4H-SiC (P63mc), Mg on Si's site next to Ti on Si's site, 4H polytype, charge -1, spin 1/2, on the quasi-cubic site of Si and the quasi-cubic site of Si, about C1 symmetry, nucleus: C with 4 Si at 1.88 to 1.90 Å, 2.88 Å from the atom with the most spin / DFT-HSE06 / ¹³C hyperfine tensor eigenvalue with the smallest absolute value 7.29 MHz / A(¹³C) principal value (second largest in magnitude) 7.44 MHz / ¹³C hyperfine principal value Azz (largest in magnitude) 25.5 MHz / core spin-polarisation contribution to the ¹³C Fermi contact term -6.45 MHz